Simulation summary

With harmonic transition-state theory on rev-vdW-DF2, we obtain for the conversion of surface-bound HCOOH to surface-bound COOH and one H adatom on Ir(211) with acac preadsorbed at an areal density of 1.6 nm⁻² (1.82 nm² cell, acac: acetylacetonate) (remark: this method missed its lab check on clean surfaces' barriers; the layer rearranges into a lower form than its reference; the layer has a lower arrangement that the search missed; counts from the reactant's rearranged layer; the top may be too high, as its layer is in a higher form than the reactant's; the search may have missed a lower arrangement of the layer) a log10 of the forward rate constant in s⁻¹ (200 °C) of 10.3, a log10 of the forward rate constant in s⁻¹ (300 °C) of 10.6 and a log10 of the forward rate constant in s⁻¹ (400 °C) of 10.9. Calculations on the reaction CH3OH* → CH3O* + H* on Ru(0001) precovered with 5.9 CO per nm² (1.02 nm² cell) with harmonic transition-state theory on RPBE//rev-vdW-DF2 yield a log10 of the forward rate constant in s⁻¹ (200 °C) of 3.7, a log10 of the forward rate constant in s⁻¹ (300 °C) of 5.3, a log10 of the forward rate constant in s⁻¹ (400 °C) of 6.5 and a log10 of the backward rate constant in s⁻¹ (300 °C, per site at unit coverages) of 2.6. Calculations on the elementary step WOF3* → WOF2* + F* on the Si termination of tetragonal WSi2(112) at 12.9 nm⁻² O precoverage (1.24 nm² cell) with harmonic transition-state theory on r2SCAN+rVV10//rev-vdW-DF2 (remark: the same calculation in rev-vdW-DF2 missed its lab check on clean surfaces' barriers; the surface itself rearranges; the layer rearranges into a higher form than its reference, and a lower one may exist; may include a further rebuilding of the surface; may be too fast, as any rise to the separated fragments isn't counted; a reactant or product has no intact minimum; further bonds break past the saddle) yield a log10 of the forward rate constant in s⁻¹ (200 °C) of 12.4, a log10 of the forward rate constant in s⁻¹ (300 °C) of 12.4 and a log10 of the forward rate constant in s⁻¹ (400 °C) of 12.5. Calculations on the reaction MoH2Cp2* → MoHCp2* + H* on Si-terminated Mo5Si3(110) with harmonic transition-state theory on optB88-vdW//rev-vdW-DF2 (remark: the same calculation in rev-vdW-DF2 missed its lab check on barriers) yield a log10 of the forward rate constant in s⁻¹ (200 °C) of 11.9, a log10 of the forward rate constant in s⁻¹ (300 °C) of 12.2, a log10 of the forward rate constant in s⁻¹ (400 °C) of 12.5, a log10 of the backward rate constant in s⁻¹ (300 °C, per site at unit coverages) of 6.2 and a log10 of the reaction probability per collision from the gas (300 °C) of 0.0. Calculations on decomposition of SiH4* to SiH3* + H* on Ni/Si-terminated NiSi(111) preloaded with 1.9 (EtCp)/nm² (1.54 nm² cell) with harmonic transition-state theory on RPBE//rev-vdW-DF2 (remark: an adsorbed state may be short-lived; the saddle has no imaginary mode on a rigid slab; the reactant is unbound in this method, so this means little) yield a log10 of the forward rate constant in s⁻¹ (200 °C) of 7.3, a log10 of the forward rate constant in s⁻¹ (300 °C) of 8.0 and a log10 of the forward rate constant in s⁻¹ (400 °C) of 8.5. With harmonic transition-state theory on rev-vdW-DF2, we obtain for the reaction Rh(acac)(CO)2* → Rh(CO)2* + acac* on Rh(111) precovered with 15.9 Zn per nm² (1.57 nm² cell, acac: acetylacetonate) (remark: this method missed its lab check on clean surfaces' barriers; the saddle is mainly another motion than the bond's breaking; may be too fast, as any rise to the separated fragments isn't counted) a log10 of the forward rate constant in s⁻¹ (200 °C) of 11.8, a log10 of the forward rate constant in s⁻¹ (300 °C) of 12.1, a log10 of the forward rate constant in s⁻¹ (400 °C) of 12.3 and a log10 of the reaction probability per collision from the gas (300 °C) of 0.0. With harmonic transition-state theory on rev-vdW-DF2, we obtain for SiCl4* dissociation to SiCl3* + Cl* on the (10-12) face of Si-terminated NbSi2 carrying 3.9 CH3O per nm² (1.53 nm² cell) (remark: this method missed its lab check on clean surfaces' barriers; may be too fast, as any rise to the separated fragments isn't counted) a log10 of the forward rate constant in s⁻¹ (200 °C) of 7.6, a log10 of the forward rate constant in s⁻¹ (300 °C) of 8.4, a log10 of the forward rate constant in s⁻¹ (400 °C) of 9.0 and a log10 of the reaction probability per collision from the gas (300 °C, if the layer doesn't block it) of -4.2. Calculations on the reaction Si3H8* → SiH3SiH2SiH2* + H* on Si-terminated Mo3Si(110) precovered with 3.7 N(CH3)2 per nm² (1.35 nm² cell) with harmonic transition-state theory on rev-vdW-DF2 (remark: this method missed its lab check on clean surfaces' barriers; the layer rearranges into a higher form than its reference, and a lower one may exist; an adsorbate has partly split; the search may have missed a lower arrangement of the layer) yield a log10 of the forward rate constant in s⁻¹ (200 °C) of 10.1, a log10 of the forward rate constant in s⁻¹ (300 °C) of 10.5 and a log10 of the forward rate constant in s⁻¹ (400 °C) of 10.8. With harmonic transition-state theory on rev-vdW-DF2, we obtain for the reaction Hf(N(CH3)2)3(NH2)* → Hf(HN(CH3)2)(N(CH3)2)2(NH)* on Hf/N-terminated HfN(100) (remark: this method missed its lab check on barriers) a log10 of the forward rate constant in s⁻¹ (200 °C) of -1.3, a log10 of the forward rate constant in s⁻¹ (300 °C) of 1.3, a log10 of the forward rate constant in s⁻¹ (400 °C) of 3.1 and a log10 of the backward rate constant in s⁻¹ (300 °C) of 5.3. With harmonic transition-state theory on RPBE//rev-vdW-DF2, we obtain for the reaction Ti(CH3)2Cp2* → Ti(CH2)(CH3)Cp2* + H* on Si-terminated C54-TiSi2(111) precovered with 8.8 Cl per nm² (1.82 nm² cell) (remark: the surface itself rearranges; the layer rearranges into a lower form than its reference; the barrier may be far too high, as the path may not begin at the reactant's lowest pose; counts from the reactant's rearranged layer; the top may be too high, as its layer is in a higher form than the reactant's; may include a further rebuilding of the surface; only an estimate, as no saddle converged; may be too fast, as any rise to the separated fragments isn't counted; the reactant is unbound in this method, so this means little) a log10 of the forward rate constant in s⁻¹ (200 °C) of -18.9, a log10 of the forward rate constant in s⁻¹ (300 °C) of -13.2 and a log10 of the forward rate constant in s⁻¹ (400 °C) of -9.2. With harmonic transition-state theory on optB88-vdW//rev-vdW-DF2, we obtain for the reaction AlH3(N(CH3)3)* → AlH2(N(CH3)3)* + H* on Al/Rh-terminated RhAl(110) precovered with 15.8 Rh per nm² (1.01 nm² cell) (remark: the same calculation in rev-vdW-DF2 missed its lab check on clean surfaces' barriers; an adsorbed state may be short-lived; it may split as it lands; may be too fast, as any rise to the separated fragments isn't counted) a log10 of the forward rate constant in s⁻¹ (200 °C) of 12.7, a log10 of the forward rate constant in s⁻¹ (300 °C) of 12.8 and a log10 of the forward rate constant in s⁻¹ (400 °C) of 12.8. With harmonic transition-state theory on RPBE//rev-vdW-DF2, we obtain for the reaction Ru(acac)2(CO)2* → Ru(acac)(CO)2* + acac* on Al-terminated RuAl(100) precovered with 2.5 CH3 per nm² (1.61 nm² cell, acac: acetylacetonate) (remark: may be too fast, as any rise to the separated fragments isn't counted) a log10 of the forward rate constant in s⁻¹ (200 °C) of 4.0, a log10 of the forward rate constant in s⁻¹ (300 °C) of 5.8 and a log10 of the forward rate constant in s⁻¹ (400 °C) of 7.0. Calculations on the reaction CH2C(O)O* + O* → CHC(O)O* + OH* on the Pt(111) surface with harmonic transition-state theory on RPBE//rev-vdW-DF2 yield a log10 of the forward rate constant in s⁻¹ (200 °C, per site at unit coverages) of 3.9, a log10 of the forward rate constant in s⁻¹ (300 °C, per site at unit coverages) of 5.6, a log10 of the forward rate constant in s⁻¹ (400 °C, per site at unit coverages) of 6.8 and a log10 of the backward rate constant in s⁻¹ (300 °C, per site at unit coverages) of 2.3. Calculations on Al(C2H5)3* dissociation to Al(C2H5)2* and C2H5* on the Al-terminated Al3Ti(110) surface at a precoverage of 10.0 Cl nm⁻² (1.4 nm² cell) with harmonic transition-state theory on rev-vdW-DF2 (remark: this method missed its lab check on clean surfaces' barriers; the surface itself rearranges; the layer has a lower arrangement that the search missed; may include a further rebuilding of the surface; no saddle was found on the path; may be too fast, as any rise to the separated fragments isn't counted) yield a log10 of the forward rate constant in s⁻¹ (200 °C) of 7.5, a log10 of the forward rate constant in s⁻¹ (300 °C) of 8.8 and a log10 of the forward rate constant in s⁻¹ (400 °C) of 9.8. With harmonic transition-state theory on optB88-vdW//rev-vdW-DF2, we obtain for the reaction SiBr3Cl* → SiBr2Cl* + Br* on Si-terminated hexagonal MoSi2(10-11) (remark: the same calculation in rev-vdW-DF2 missed its lab check on barriers; the surface itself rearranges) a log10 of the forward rate constant in s⁻¹ (200 °C) of 6.8, a log10 of the forward rate constant in s⁻¹ (300 °C) of 7.9, a log10 of the forward rate constant in s⁻¹ (400 °C) of 8.6, a log10 of the backward rate constant in s⁻¹ (300 °C, per site at unit coverages) of -0.6 and a log10 of the reaction probability per collision from the gas (300 °C) of -3.9. With harmonic transition-state theory on r2SCAN+rVV10//rev-vdW-DF2, we obtain for the reaction SiH2Cl2* → SiHCl2* + H* on Si-terminated CoSi2(111) precovered with 5.4 Co per nm² (1.12 nm² cell) (remark: the same calculation in rev-vdW-DF2 missed its lab check on clean surfaces' barriers; may include the slab's own magnetism; an adsorbed state may be short-lived; it may split as it lands) a log10 of the forward rate constant in s⁻¹ (200 °C) of 12.6, a log10 of the forward rate constant in s⁻¹ (300 °C) of 12.6 and a log10 of the forward rate constant in s⁻¹ (400 °C) of 12.7. With harmonic transition-state theory on rev-vdW-DF2, we obtain for the elementary step HCO* + * → CH* + O* on NiAl(100) with Al termination (remark: this method missed its lab check on barriers) a log10 of the forward rate constant in s⁻¹ (200 °C) of 8.9, a log10 of the forward rate constant in s⁻¹ (300 °C) of 9.7, a log10 of the forward rate constant in s⁻¹ (400 °C) of 10.2 and a log10 of the backward rate constant in s⁻¹ (300 °C, per site at unit coverages) of 0.0. With harmonic transition-state theory on RPBE//rev-vdW-DF2, we obtain for the reaction Al(hfac)I* → AlI* + hfac* on Al/Cu-terminated η2-CuAl(001) (axes b < c < a) (hfac: hexafluoroacetylacetonate) (remark: the barrier may be too low, as DFT didn't follow the whole path) a log10 of the forward rate constant in s⁻¹ (200 °C) of -0.5, a log10 of the forward rate constant in s⁻¹ (300 °C) of 1.9, a log10 of the forward rate constant in s⁻¹ (400 °C) of 3.7 and a log10 of the backward rate constant in s⁻¹ (300 °C, per site at unit coverages) of 7.1. With harmonic transition-state theory on optB88-vdW//rev-vdW-DF2, we obtain for the reaction Ni(CH2CHCH2)(Cp)* → Ni(cyclo[CCHCHCHCH])(CH2CHCH2)* + H* on Ni-terminated δ-Ni2Si(100) (axes b < a < c) precovered with 5.7 CH3 per nm² (1.05 nm² cell) (remark: the same calculation in rev-vdW-DF2 missed its lab check on clean surfaces' barriers; the layer rearranges into a higher form than its reference, and a lower one may exist; the barrier may be too low, as DFT didn't follow the whole path; may be too fast, as any rise to the separated fragments isn't counted) a log10 of the forward rate constant in s⁻¹ (200 °C) of 7.7, a log10 of the forward rate constant in s⁻¹ (300 °C) of 8.5 and a log10 of the forward rate constant in s⁻¹ (400 °C) of 9.1. Calculations on the elementary step AlH(CH3)2* → AlH(CH3)* + CH3* on IrAl(110) (Al/Ir termination) precovered with 2.9 PF3 per nm² (1.02 nm² cell) with harmonic transition-state theory on r2SCAN+rVV10//rev-vdW-DF2 (remark: the same calculation in rev-vdW-DF2 missed its lab check on clean surfaces' barriers; a bond is so stretched that an adsorbate may be little more than its pieces; the layer rearranges into a higher form than its reference, and a lower one may exist) yield a log10 of the forward rate constant in s⁻¹ (200 °C) of 9.3, a log10 of the forward rate constant in s⁻¹ (300 °C) of 9.9, a log10 of the forward rate constant in s⁻¹ (400 °C) of 10.3 and a log10 of the backward rate constant in s⁻¹ (300 °C, per site at unit coverages) of 5.4. Calculations on the reaction Ta(CH3)3Cl2* → Ta(CH3)3Cl* + Cl* on Si-terminated TaSi2(10-12) precovered with 3.9 N(CH3)2 per nm² (1.53 nm² cell) with harmonic transition-state theory on rev-vdW-DF2 (remark: this method missed its lab check on clean surfaces' barriers; may be too fast, as any rise to the separated fragments isn't counted) yield a log10 of the forward rate constant in s⁻¹ (200 °C) of -2.3, a log10 of the forward rate constant in s⁻¹ (300 °C) of 0.1, a log10 of the forward rate constant in s⁻¹ (400 °C) of 1.9 and a log10 of the reaction probability per collision from the gas (300 °C, if the layer doesn't block it) of -13.3. Calculations on the reaction W(CH3)6* + H* → W(CH3)5* + CH4* on the W(110) surface with harmonic transition-state theory on rev-vdW-DF2 (remark: this method missed its lab check on barriers; the path may rise further; a lower path, on which other bonds change too, may exist; only an estimate, as no saddle converged; further bonds break past the saddle) yield a log10 of the forward rate constant in s⁻¹ (200 °C, per site at unit coverages) of 9.3, a log10 of the forward rate constant in s⁻¹ (300 °C, per site at unit coverages) of 9.8, a log10 of the forward rate constant in s⁻¹ (400 °C, per site at unit coverages) of 10.2 and a log10 of the backward rate constant in s⁻¹ (300 °C, per site at unit coverages) of -20.8. Calculations on the reaction Pt(CH3)3(Cp)* → Pt(CH3)2(Cp)* + CH3* on Si-terminated PtSi(011) (axes b < a < c) precovered with 3.8 CH3 per nm² (1.58 nm² cell) with harmonic transition-state theory on optB88-vdW//rev-vdW-DF2 (remark: the same calculation in rev-vdW-DF2 missed its lab check on clean surfaces' barriers; the saddle is mainly another motion than the bond's breaking; may be too fast, as any rise to the separated fragments isn't counted) yield a log10 of the forward rate constant in s⁻¹ (200 °C) of 4.4, a log10 of the forward rate constant in s⁻¹ (300 °C) of 5.9, a log10 of the forward rate constant in s⁻¹ (400 °C) of 7.0 and a log10 of the reaction probability per collision from the gas (300 °C, if the layer doesn't block it) of 0.0. Calculations on OH_ads → H_ads + O_ads on Ti5Si3(0001), Si/Ti-terminated with harmonic transition-state theory on optB88-vdW//rev-vdW-DF2 (remark: the same calculation in rev-vdW-DF2 missed its lab check on barriers; the program warned about an electronic state) yield a log10 of the forward rate constant in s⁻¹ (200 °C) of 8.6, a log10 of the forward rate constant in s⁻¹ (300 °C) of 9.4 and a log10 of the forward rate constant in s⁻¹ (400 °C) of 9.9.